Calculated properties

* fcc Ir [Fm-3m], +0.8% biaxial strain in the (111) plane: LDA in-plane ρλ product 3.700 10⁻¹⁶ Ω m², ρλ along the c-axis 3.780 10⁻¹⁶ Ω m², strain-induced change in total energy 4.734 meV/atom, mean in-plane normal stress in the tension-positive convention 6.328 GPa
* Ag3 Ta1 [P-6m2, hexagonal]: PBEsol in-plane ρλ product 8.473 10⁻¹⁶ Ω m²
* Ta4 V1 W1 [P4/mmm, tetragonal]: PBEsol in-plane ρλ product 4.645 10⁻¹⁶ Ω m², ρλ along the c-axis 10.37 10⁻¹⁶ Ω m², VRH Poisson's ratio 0.365, polycrystalline longitudinal sound velocity 4.370 km s⁻¹, polycrystalline transverse sound velocity 2.013 km s⁻¹, ΘD (elastic) 264.9 K
* N3 Y1 Zr2 [P-3m1, trigonal]: PBEsol in-plane ρλ product 9.613 10⁻¹⁶ Ω m², ρλ along the c-axis 13.45 10⁻¹⁶ Ω m², VRH Poisson's ratio 0.227, polycrystalline longitudinal sound velocity 8.000 km s⁻¹, polycrystalline transverse sound velocity 4.754 km s⁻¹, ΘD (elastic) 675.7 K
* C1 Co1 Y2 Zn1 [P4/mmm, tetragonal]: PBEsol in-plane ρλ product 17.58 10⁻¹⁶ Ω m², ρλ along the c-axis 7.739 10⁻¹⁶ Ω m², VRH Poisson's ratio 0.278, polycrystalline longitudinal sound velocity 5.640 km s⁻¹, polycrystalline transverse sound velocity 3.129 km s⁻¹, ΘD (elastic) 400.5 K
* Y2SiSe [P4/mmm], on the lattice of Sc2SiSe: r²SCAN in-plane ρλ product 30.71 10⁻¹⁶ Ω m², ρλ along the c-axis 27.55 10⁻¹⁶ Ω m²
* V1 W3 [P4/mmm, tetragonal]: r²SCAN in-plane ρλ product 10.69 10⁻¹⁶ Ω m², ρλ along the c-axis 10.10 10⁻¹⁶ Ω m²
* MoP [P-6m2], +1% biaxial strain in the (0001) plane: r²SCAN in-plane ρλ product 13.05 10⁻¹⁶ Ω m², ρλ along the c-axis 9.313 10⁻¹⁶ Ω m², strain-induced change in total energy 3.590 meV/atom, mean in-plane normal stress in the tension-positive convention 3.863 GPa